Calculated properties

- amorphous InGaZnO4 (cooled at 270 K/ps), Ga atom (bonded to 5 O; 3.59 Å from the defect) at interstitial H (charge -1; as H on metal; nearest metals Ga at 1.7 Å, In at 2.3 Å, Ga at 2.5 Å, Ga at 2.6 Å and Zn at 3.1 Å): r2SCAN (remark: not checked against measurements; a learned potential made the glass; usually not the lowest form at this charge; without the cell's charged background, about 0.2 eV higher per unit of positive charge; with the core hole its sign may differ) initial-state chemical shift of the Ga 1s binding energy from its mean in the defect-free film 0.16 eV, initial-state Ga 1s core-level shift (CLS) from the same atom's binding energy in the pristine structure -0.10 eV